Calculated properties

formula & symmetry & theory & largest screened d-shell local moment in the paramagnetic phase [μB] & max. d-shell μ$_{inst}$ [μB] \\
\hline
HfMn$_2$Pt$_9$ & P4/mmm & PBEsol+DMFT & 3.999 & 4.096 \\